Hf4FeIr3 [I4/mmm], neutral Fe-on-Hf antisite (FeHf), simulation box of 32 atoms by r²SCAN => mean outward displacement of first-shell atoms from the defect site -0.035 Å, maximum atomic displacement in the host lattice 0.145 Å
TaW5Mo2 [Pbam], neutral W vacancy (VW) (site 3 of 3), simulation box of 32 atoms by r²SCAN => mean outward displacement of first-shell atoms from the defect site -0.032 Å, maximum atomic displacement in the host lattice 0.059 Å
Fe8Zn [I4/mmm], neutral Fe vacancy (VFe) (14-fold site), simulation box of 27 atoms by GGA-PBEsol => mean outward displacement of first-shell atoms from the defect site -0.029 Å, maximum atomic displacement in the host lattice 0.124 Å
CaNi2 [P63/mmc], neutral Ni-on-Ca antisite, 36-atom cell by GGA-PBEsol => mean outward displacement of first-shell atoms from the defect site -0.077 Å, maximum atomic displacement in the host lattice 0.239 Å
TaSnPt2Se8 [Pm], neutral Se vacancy (VSe) (site 5 of 8), simulation box of 24 atoms by r2SCAN+D3(BJ) => mean outward displacement of first-shell atoms from the defect site -0.021 Å, maximum atomic displacement in the host lattice 0.234 Å
Y6GaTe5 [C2/m], neutral Y vacancy (VY) (site 1 of 2), simulation box of 36 atoms by r²SCAN => mean outward displacement of first-shell atoms from the defect site 0.002 Å, maximum atomic displacement in the host lattice 0.123 Å
In3GaP3Sb [Amm2], neutral P-on-Ga antisite, 32-atom cell by r²SCAN => mean outward displacement of first-shell atoms from the defect site 0.027 Å, maximum atomic displacement in the host lattice 0.168 Å
RuPtNi2Al4 [P4mm], neutral Pt vacancy (VPt), simulation box of 32 atoms by r²SCAN => mean outward displacement of first-shell atoms from the defect site -0.038 Å, maximum atomic displacement in the host lattice 0.099 Å
K2SnTeO6 [R3], neutral O vacancy (VO) (site 2 of 2), simulation box of 30 atoms by HSE => mean outward displacement of first-shell atoms from the defect site 0.112 Å, maximum atomic displacement in the host lattice 0.367 Å
Zr5Ti5Ge6 [Amm2], neutral Ti vacancy (VTi) (5-fold site), simulation box of 32 atoms by r²SCAN => mean outward displacement of first-shell atoms from the defect site 0.000 Å, maximum atomic displacement in the host lattice 0.062 Å
Si2GeSn [R3m], neutral Si vacancy (VSi) (next to 4 Ge), simulation box of 32 atoms by r²SCAN => mean outward displacement of first-shell atoms from the defect site 0.012 Å, maximum atomic displacement in the host lattice 0.369 Å
Sc4Pd2CuGa [R-3m], neutral Cu-on-Ga antisite (CuGa), simulation box of 32 atoms by r²SCAN => mean outward displacement of first-shell atoms from the defect site -0.013 Å, maximum atomic displacement in the host lattice 0.051 Å